{"formula": "lanthanum aluminium oxide (LaAlO3)", "sg": "Cmcm, #63", "case": "interstitial Al, at the defect's most favorable μ limit", "xc": "r2SCAN with HSE06 band edges", "remark": "further charges may be stable", "defect formation energy of the +3 charge state for EF at the valence band edge [eV]": -10.19, "defect formation energy of the +2 charge state for EF at the valence band edge [eV]": -5.67, "defect formation energy of the +1 charge state for EF at the valence band edge [eV]": -1.44}
{"formula": "CaBi6V4O20", "sg": "P-1", "case": "Co on V's site, site 2i at 0.34 0.38 0.25, in the growth that favours it most", "xc": "r2SCAN with HSE06 band edges", "defect formation energy of the +2 charge state for EF at the valence band edge [eV]": 0.80, "defect formation energy of the +1 charge state for EF at the valence band edge [eV]": 1.34, "defect formation energy of the 0 charge state for EF at the valence band edge [eV]": 2.10, "defect formation energy of the -1 charge state for EF at the valence band edge [eV]": 3.30, "defect formation energy of the -2 charge state for EF at the valence band edge [eV]": 5.47, "defect formation energy of the -3 charge state for EF at the valence band edge [eV]": 8.31}
{"formula": "Al2CS", "sg": "I-42d, #122", "case": "S-on-C antisite, at the defect's most favorable μ limit", "xc": "r2SCAN with HSE06 band edges", "remark": "further charges may be stable", "defect formation energy of the +2 charge state for EF at the valence band edge [eV]": -2.81, "defect formation energy of the +1 charge state for EF at the valence band edge [eV]": -0.46, "defect formation energy of the 0 charge state for EF at the valence band edge [eV]": 2.01}
{"formula": "CdBeS2", "sg": "Pna21, #33", "case": "In at the Cd position, at the defect's most favorable μ limit", "xc": "r2SCAN with HSE06 band edges", "defect formation energy of the +1 charge state for EF at the valence band edge [eV]": -1.73, "defect formation energy of the -1 charge state for EF at the valence band edge [eV]": 4.17}